Calculated properties

1. Zr2Mn3Ni (R-3m, No. 166): r²SCAN mean Mn spin magnetic moment including the spin polarization it induces 2.46 Bohr magnetons
2. CrI2F2 (Cmmm, No. 65): r²SCAN+U+rVV10 nearest-neighbour Cr–F distance 1.96 Å, nearest-neighbour Cr–I distance 2.76 Å
3. PdHfF6 (R-3, No. 148): r²SCAN mean atomic volume 15 Å³ per atom
4. Ca2Pd4AuGa3 (P-4m2, No. 115): r²SCAN ΔHf -0.7 eV/atom